DFT results

the reaction Zr(MeCp)2(CH3)* → Zr(MeCp)2* + CH3* on Al-terminated D023-ZrAl3(110) was studied in r2SCAN+rVV10//rev-vdW-DF2 (remark: this method puts whole depositions too far uphill), where its reaction energy relative to isolated adsorbed species, without coadsorbate interactions equals -0.06 eV. Within RPBE//r2SCAN+rVV10, the etch step (*Si)2SiCl2 → the surface without it + SiCl2(g) (SiCl2 leaving; once the site has reacted with 1 HCl) on Si0.5Ge0.5(100)-(2×1), with one Cl on each dimer atom (at the Si that starts bonded to Cl at 2.06, Cl at 2.07, Si at 2.36 and Si at 2.38 Å, whose 2.36 Å bond breaks, whose 2.38 Å bond breaks, 1.22 nm² cell) (remark: r2SCAN+rVV10 missed its lab check on desorption; includes the strain of a crowded layer; one random arrangement of the alloy; other bonds change too) is found to have a ΔE_rxn (to separated products) of 1.20 eV and a desorption energy of the gas-phase product of -0.31 eV. the reaction CF2C(OH)CHC(CF3)OH* → CF3C(O)CHC(CF2)OH* + H* on Al/Cu-terminated η2-CuAl(001) (axes b < c < a) was studied in RPBE//rev-vdW-DF2 (remark: not checked against measurements), where its reaction energy relative to isolated adsorbed species, without coadsorbate interactions equals -0.62 eV. Within optB88-vdW//rev-vdW-DF2, the reaction dmap* + CH₃CH₂OH* → Hdmap* + CH₃CH₂O* on Cu(111) (Hdmap: 1-dimethylamino-2-propanol, dmap: 1-dimethylamino-2-propoxide) (remark: not checked against measurements) is found to have a reaction energy relative to isolated adsorbed species, without coadsorbate interactions of 0.19 eV.